| Formula | System | Theory | Remark | Result |
|---|---|---|---|---|
| Si₃H₈(a) → SiH₃SiH₂SiH₂(a) + H(a) on Si-terminated t-WSi₂(112) predosed to a coverage of 18.5 W atoms/nm² | 1.24 nm² cell | RPBE//rev-vdW-DF2 | the layer is metastable; no saddle, as the path falls straight to the products; a reactant or product has no intact minimum; further bonds break past the saddle | maximum energy along the proposed reaction path, relative to the gas-phase reactant -5.59 eV |
| reaction Al(CH3)2Cl* → Al(CH3)Cl* + CH3* on Al-terminated γ-TiAl(110) precovered with 3.7 CH3CH(CH3)O per nm² | 1.37 nm² cell | RPBE//rev-vdW-DF2 | the layer rearranges into a higher form than its reference, and a lower one may exist; the search may have missed a lower arrangement of the layer; any barrier to entering the layer is left out; no saddle, as the path falls straight to the products | maximum energy along the proposed reaction path, relative to the gas-phase reactant 1.71 eV |
| MoOCl₄(ads) → MoOCl₃(ads) + Cl(ads) on Mo₃Si(110) (Si termination, Si precoverage 8.9 nm⁻²) | 1.35 nm² cell | r2SCAN+rVV10//rev-vdW-DF2 | the same calculation in rev-vdW-DF2 missed its lab check on clean surfaces' barriers; no saddle, as the path falls straight to the products; the top lies below the separated reactants or products | maximum energy along the proposed reaction path, relative to the gas-phase reactant -2.86 eV |
| Ru(CO)₅_ad → Ru(CO)₄_ad + CO_ad on Ru-precovered RuAl(100) (Al-term., 22.3 Ru_ad/nm²) | 1.61 nm² cell | r2SCAN+rVV10//rev-vdW-DF2 | the same calculation in rev-vdW-DF2 missed its lab check on clean surfaces' barriers; the program warned about an electronic state; the search may have missed a lower arrangement of the layer; no saddle was found on the path | maximum energy along the proposed reaction path, relative to the gas-phase reactant -6.08 eV; peak energy shift ΔE_peak vs. the clean surface (proposed path, gas-referenced energies) -4.27 eV |